LiYbAs (Pnma)
functional: r2SCAN+rVV10
E_form: -1.21 eV per atom

Mn4Bi3Sb (No. 187)
functional: r2SCAN
E_form: -0.09 eV per atom